[BEEF-vdW] TiMnRhGe(110) slab (space group F4̄3m), 10.5 Å film: magnetic moment = 0.25 μ_B/atom
[LDA (VWN)] Sr₃Hg₂Sn₂ (space group Immm): electronic density of states near the Fermi level (within about 0.4 eV) = 0.505 states/eV per atom
[HSE] HfNb₃V₂N₆ (space group P3m1): electronic density of states near the Fermi level (within about 0.4 eV) = 0.197 states/eV per atom
[GGA-PBEsol] ScHfIr₂ (space group P4/mmm), Ti incorporated on the Sc sublattice (TiSc), 1 in 8: substitution energy E_sub = 0.67 eV
[r²SCAN] PbCdSTe(112̄0) slab (space group R3m), 4.2 Å film: surface formation energy = 0.15 J m⁻²
[PET-OMat-S (machine-learned potential)] CoAg₂Al₂ (space group R3m), Ni incorporated on the Co sublattice (NiCo), 1 in 7: substitution energy E_sub = -0.50 eV
[LDA+SOC] BaGa (space group P6₃/mmc) (remark: doubtful): Fermi velocity averaged over the Fermi surface = 3.516 10⁵ m/s
[GGA-PBEsol] AlB2-type MnB2 (space group P6/mmm), Li substituting for Mn, 1 in 8 (remark: not the ground state): electronic density of states near the Fermi level (within about 0.4 eV) = 0.329 states/eV per atom, DOS spin polarization near EF = 0.40 %, M_tot per cell = 11.79 Bohr magnetons, largest on-site spin moment = 2.029 Bohr magnetons
[r²SCAN] Ta₂Si (space group Pnma), Co incorporated on the Ta sublattice (CoTa) (10-fold site), 1 in 16: a = 6.720 angstrom, lattice parameter b = 3.474 angstrom, c-axis lattice parameter = 8.195 angstrom, mean distance between the dopant and its 10 nearest neighbours = 2.733 angstrom, volume change per atom = -1.753 %
[PET-OMAD-S (machine-learned potential)] MgHfPt2SbAs (space group Fdd2): K0 = 117 GPa
[r²SCAN] CuAuSn (space group F-43m), neutral Sn vacancy, 24-atom cell: average displacement of first-nearest-neighbor atoms away from the defect site = -0.093 angstrom, maximum host-atom displacement = 0.093 angstrom
[r²SCAN] In₃Ga₂P₅ (space group Cm), Al incorporated on the In sublattice (AlIn) (site 1 of 3), 1 in 9: substitution energy E_sub = -0.78 eV